When the product complex of the gas-phase silylation Ru(dmpd)2 + SiH4 → Ru(SiH3)(dmpd) + Hdmpd (singlet; Hdmpd: 2,4-dimethyl-1,3-pentadiene, dmpd: 2,4-dimethylpentadienyl) is calculated with ωB97X-D3(BJ), the H–C distance (bond formed in the reaction) is 1.10 Å and the H-C Mayer bond order (bond formed by the reaction) is 0.95.
When the gas-phase silylation TS for Co(CH₂CHCH₂)(CO)₃ + SiH₄ → Co(SiH₃)(CO)₃ + CH₃CHCH₂ (on the singlet surface) is calculated with ωB97X-D3(BJ), the H···C separation in the nascent bond is 1.60 Å and the Mayer bond order between the bond-forming H and C atoms is 0.29.
We ran ωB97X-D3(BJ) on the transition state for the gas-phase addition reaction MoO₂Cl₂ + HCHO → Mo(HCOO)(OH)Cl₂ (triplet PES, step 1/2) and found that its scissile H–C bond distance is 1.10 Å, its hydrogen-carbon bond order from Mayer analysis for the bond that the reaction breaks is 0.93, its H–O distance (bond formed in the reaction) is 2.96 Å, its H-O Mayer bond order (bond formed by the reaction) is 0.00, its C–O distance (bond formed in the reaction) is 2.01 Å and its C-O Mayer bond order (bond formed by the reaction) is 0.28.
We ran ωB97X-D3(BJ) on the gas-phase reaction Al(CH3CH(CH3)O)(CH3)2 + Si(NH2)4 → Al(NHSi(NH2)3)(CH3CH(CH3)O)(CH3) + CH4 (second reactant: a molecular model of an amino group; surface modeled: silicon nitride) and found that its distance between the newly bonded H and C atoms in the second product is 1.10 Å and its MBO(H–C) for the new bond in the second product is 1.00.
When the transition state of the gas-phase protolysis Pt(CH3)2(cod) + CH3OH → Pt(CH3O)(CH3)(cod) + CH4 (singlet path; cod: 1,5-cyclooctadiene) is calculated with ωB97X-D3(BJ), the H···C separation in the nascent bond is 1.39 Å and the Mayer bond order between the bond-forming H and C atoms is 0.48.
When the transition state of the gas-phase silylation TiCpCl3 + SiH4 → Ti(SiH3)Cl3 + CpH (on the singlet surface) is calculated with ωB97X-D3(BJ), the H···C separation in the nascent bond is 1.43 Å and the Mayer bond order between the bond-forming H and C atoms is 0.38.
We ran ωB97X-D3(BJ) on the transition state for conversion of SiCl(CH₃)₃ and N₂H₄ into SiCl(CH₃)₂(NHNH₂) and CH₄ by homogeneous vapor-phase protonolysis (on the singlet surface) and found that its H···C separation in the nascent bond is 1.30 Å and its Mayer bond order between the bond-forming H and C atoms is 0.48.
When the product complex of the gas-phase protolysis Mo(CH2CHCH2)Cp(CO)2 + HCOOH → Mo(CH2CHCH2)(HCOO)(CO)2 + CpH (singlet) is calculated with ωB97X-D3(BJ), the H–C distance (bond formed in the reaction) is 1.10 Å and the H-C Mayer bond order (bond formed by the reaction) is 0.93.